With EAM (force field), we obtain for PtCu2 (space group Cmcm) a mean atomic volume of 12.1 Å³/atom.
With rSCAN, we obtain for As4SOSe4 (space group Cm) (remark: doubtful: it includes the strain energy of another functional's geometry) an E_form of -0.23 eV/atom.